Q: What does ωB97X-D3(BJ) give for the reactant complex of the gas-phase protolysis Zr(CH3O)2Cl2 + CH3OH → Zr(CH3O)3Cl + HCl (singlet)?
A: The r(Zr–Cl) of the scissile bond is 2.43 Å, the Mayer bond order of the Zr–Cl bond broken in the reaction is 0.84, the r(H–O) of the scissile bond is 0.97 Å, the Mayer bond order of the H–O bond broken in the reaction is 0.94, the Zr-O bond distance (bond that forms during the reaction) is 2.34 Å and the Zr–O Mayer BO (bond made in the reaction) is 0.27.